DFT results

Calculations on Re<sub>Ga</sub> in GaN (charge +2, spin 1, about C3v symmetry, nucleus: N with 4 Ga at 1.93 to 1.96 Å, 3.77 Å from the atom with the most spin, mean of 6 alike) with r2SCAN on HSE06 geometries (remark: the sign means little, as η is near 1) yield a ¹⁴N quadrupole coupling constant e²qQ/h of -0.17 MHz. With r2SCAN on HSE06 geometries, we obtain for Os<sub>Al</sub> in AlN (charge +3, spin 1, about C3v symmetry, nucleus: N with 4 Al at 1.86 to 1.91 Å, 3.7 Å from the atom with the most spin, mean of 6 alike) a ¹⁴N quadrupole coupling constant e²qQ/h of 0.12 MHz and a spin density integrated over the atom's Voronoi cell of 0.009 electrons. Calculations on Mg on B's site next to a vacancy of N in h-BN (space group P63/mmc) (at the measured lattice, charge -1, spin 1/2, about Cs symmetry, nucleus: N with 3 B at 1.44 to 1.45 Å, 3.48 Å from the atom with the most spin, mean of 2 alike) with r2SCAN on HSE06 geometries yield a ¹⁴N quadrupole coupling constant e²qQ/h of -0.08 MHz and a spin density integrated over the atom's Voronoi cell of 0.015 electrons.